Compound & Symmetry & System & Theory & Remark & Result \\
\hline
amorphous In$_3$GaZn$_2$O$_8$ with an amorphous Al$_2$O$_3$ overlayer & - & Zn atom (bonded to 4 O at 1.93 to 2.02 Å; 3.1 Å from the defect's centre; 0.5 Å into the amorphous In3GaZn2O8 from the interface) at an O vacancy with added NH (charge +6; 0.6 Å into the amorphous In3GaZn2O8 from the interface) in a stack & PBEsol ΔSCF on HSE06 geometries & atoms' shifts narrowly missed their lab check; one small model of the interface; includes a wider rearrangement of the stack; an unsure alignment; atoms move off their sites; the passivant doesn't stay bonded at the defect & Zn 2p core-level shift with respect to the mean binding energy in the interior of a-In$_3$GaZn$_2$O$_8$ without the defect 1.71 eV; initial-state (IS) core-level shift ΔE$_{IS}$ of Zn 2p, with the mean binding energy inside the defect-free amorphous In$_3$GaZn$_2$O$_8$ taken as zero 1.56 eV; total minus initial-state Zn 2p BE shift, both measured from the mean line inside the amorphous In$_3$GaZn$_2$O$_8$ with the defect absent 0.15 eV \\
amorphous Ga-Zn-O with Ga:Zn = 2:1 & - & O atom (bonded to 1 Ga and 2 Zn; 2.98 Å from the defect) at an O vacancy (charge +2; the missing O was bonded to 2 Ga and 1 Zn; nearest metals Ga at 2.3 Å, Zn at 2.3 Å, Ga at 2.4 Å, Ga at 3.1 Å and Ga at 3.4 Å) & r²SCAN & not checked against measurements; a learned potential made the glass; without the cell's charged background, about 0.2 eV higher per unit of positive charge; with the core hole its sign may differ & initial-state O 1s core-level binding energy shift relative to the O average in the defect-free film -0.57 eV; O 1s BE shift (initial state only, same atom, defective minus pristine) 0.31 eV \\
sapphire (alumina) & - & beryllium-on-aluminum substitution, net magnetization 3 μB (q = +2), 2 μB (q = +1) & r²SCAN & the spin is unsure; one charge would lose its carrier to a band; from an extrapolated curve; such barriers missed their lab check, and real ones can be far lower & nonradiative hole capture barrier in the Marcus approximation, charge state +1 before capture 0.28 eV \\
monoclinic hafnium oxide & P2$_1$/c, monoclinic & sulfur-on-oxygen substitution paired with a sulfur-on-oxygen substitution, charge -1, spin 1/2, on the O site with 3 Hf at a mean 2.08 Å and the O site with 3 Hf at a mean 2.08 Å, about C1 symmetry, nucleus: S with 4 Hf at 2.43 to 2.89 Å and 4 O at 2.65 to 2.74 Å, part of the defect, 2.45 Å from the atom with the most spin & r2SCAN on HSE06 geometries & the isotropic part lacks core polarization & isotropic component of the sulfur-33 hyperfine interaction -1.14 MHz; ³³S axial hyperfine coupling constant b (where A∥ = a + 2b) 0.27 MHz \\
pristine GaN(10-10) & - & intact adsorbed N2H4, 1.01 nm⁻² coverage & r2SCAN on r2SCAN+rVV10 geometries & - & adsorbate-induced vacuum level shift relative to the adsorbate-free surface -1.41 eV \\
monoclinic zirconia & P2$_1$/c, monoclinic & lanthanum-on-zirconium substitution paired with a nitrogen-on-oxygen substitution, charge -1, spin 1/2, on the O site with 4 Zr at a mean 2.21 Å, about C1 symmetry, nucleus: Zr with 6 O at 2.06 to 2.26 Å and 1 N at 2.28 Å, 2.28 Å from the atom with the most spin & PBEsol on HSE06 geometries & this charge is never the stable one; the isotropic part is numerically unsure by about 3 MHz; the isotropic part lacks core polarization & a$_{iso}$(⁹¹Zr) 8.29 MHz \\
amorphous In-Zn oxide (In:Zn = 1:2) & - & O atom (bonded to 1 In and 3 Zn; 3.23 Å from the defect) at interstitial H (charge +1; as a hydroxyl; nearest metals Zn at 2.5 Å, Zn at 2.6 Å, Zn at 2.6 Å, Zn at 2.7 Å and Zn at 2.9 Å) & r²SCAN & not checked against measurements; a learned potential made the glass; without the cell's charged background, about 0.2 eV higher per unit of positive charge; with the core hole its sign may differ & initial-state O 1s core-level binding energy shift relative to the O average in the defect-free film -0.14 eV; O 1s BE shift (initial state only, same atom, defective minus pristine) -0.02 eV \\
amorphous SiO$_2$ slab carrying 4.1 F atoms per nm² of surface & - & etch step (*O)2SiF2 + CF3(g) → (*O)SiF2• + *OCF3 (CF3• breaking the Si-O back bond, from the O side), reactant geometry around one Si of the site: r(Si-F) = 1.56, 1.58 Å, r(Si-O) = 1.60, 1.61 Å, the 1.61 Å bond dissociates, in-plane cell area 1.45 nm² & HSE06-D3(BJ)//r2SCAN+rVV10 & not checked against measurements; one patch of a glass that a learned potential made; one site of one small amorphous model; the surface is metastable, as it has a lower form & adsorption energy of the pre-reaction complex (negative if exothermic) -0.21 eV; reaction energy from separated reactants to product 1.78 eV; reaction energy from separated reactants to product at the most favorable site found 1.40 eV \\